Calculations on PdPtGe2 (No. 11) with r2SCAN meta-GGA yield a compression modulus of 145 GPa. Calculations on wadeite-type Rb2TiSi3O9 with r2SCAN meta-GGA yield a compression modulus of 80 GPa. With r2SCAN+rVV10, we obtain for tristrontium aluminate (No. 167) a compression modulus of 105 GPa. Calculations on tetralithium pyrophosphate (No. 2) with r2SCAN meta-GGA yield a compression modulus of 58 GPa.